Computed values

hexagonal Al5Ba5Si in P-6m2 by DFT (r2SCAN) => elastic constant C11 56.8 GPa, elastic constant C12 15.7 GPa, elastic constant C13 22.4 GPa, elastic constant C33 61.9 GPa, elastic constant C44 17.6 GPa
monoclinic BiSbF8 in P21/m by r2SCAN+rVV10 => elastic constant C46 -1.1 GPa